DFT results

monoclinic hafnium carbide (Hf4C3) in No. 12, element: O by r2SCAN+rVV10 => average binding energy of interstitial O 5.72 eV, ΔV/V0 on O insertion -1.1 %, energy above the convex hull of competing phases when fully loaded with oxygen 21 meV per atom